Computed values

| Compound | Symmetry | System | Functional | Remark | Result |
|---|---|---|---|---|---|
| calcium-doped Hf0.5Zr0.5O2, monoclinic P21/c polymorph, 3.12% cation-site substitution, 1.56% of O sites vacant as compensation | - | film constrained in plane to the (001) net of the polar phase, biaxially strained by +3%, own lowest-energy orientation, alloy modeled by one Zr16Hf15CaO63 SQS | r2SCAN+rVV10 | not checked against measurements | energy above the polar Pca2_1 film -97.2 meV per formula unit |
| amorphous SiO2 with 4.1 Si-CH3 per nm² | - | surface Si atom (bonded to 2 O and C, and to Cl of the adsorbate; 1.9 Å below the adsorbate-free surface's top heavy atom) beside reacted ZrCl4 (split into Cl3Zr (on O) and Cl (on Si)), coverage 0.69 per nm² | r2SCAN on r2SCAN+rVV10 geometries | one small patch, and a learned potential made the glass; other products may be lower | Bader effective charge of silicon in the ground state 3.05 e; q_Bader(Si) with the core hole (hole charge included) 2.75 e |
| rutile-type TiO2 with 1 Sn substituted for Ti per 8 formula units | - | epitaxial (001) film, misfit strain +2%, P1 symmetry, a ≤ b in the ideal rutile setting | PBEsol on r2SCAN+rVV10 geometries | not checked against measurements | mean Born effective charge Z*_aa of Ti 5.63 e; average Born effective charge of Ti along the b axis 5.68 e; mean Born effective charge Z*_cc of Ti 7.33 e; mean Born effective charge Z*_aa of Sn 4.77 e; average Born effective charge of Sn along the b axis 4.61 e; mean Born effective charge Z*_cc of Sn 5.20 e |
| reaction Al(CH3)(Cp)* → Al(CH3)* + (Cp)* on Al-terminated Al3Ti(110) | - | - | RPBE//rev-vdW-DF2 | this method puts whole depositions too far uphill | reaction energy for separately adsorbed reactants and products -0.22 eV |
| O vacancy that has trapped two H in amorphous In–Ga oxide of composition In:Ga = 2:1 | - | per-site values, averaged | DD-PBE0 | a learned potential made the glass; not checked against measurements | (2+/0) level's depth below the conduction band minimum -0.58 eV; position of the +2/0 charge-state transition below the conduction band bottom, once each charge state has taken any downhill hop -0.55 eV |
| Ti(NMe2)4 adsorbed on bare RuAl(110) | - | coverage 1.00 per nm², intact | rev-vdW-DF2 | the same calculation in r2SCAN+rVV10 missed its lab check | adsorption energy (negative if bound) -2.54 eV |
| Ti | P6_3/mmc | vacancy-trapped fluorine, F adjacent to 5 Ti | r²SCAN | not checked against measurements | E_b of interstitial F to the vacancy (no ZPE, E_b > 0 for attraction) 0.64 eV; ZPE-corrected binding energy of interstitial fluorine to the vacancy (positive for attraction) 0.64 eV |
| α-Si3N4 | - | phosphorus in an interstitial position (P_i) | r2SCAN with HSE06 band edges | a lower state may be missing; such peaks were too low in GaN | vertical emission energy for radiative hole capture by the -1 state 2.37 eV |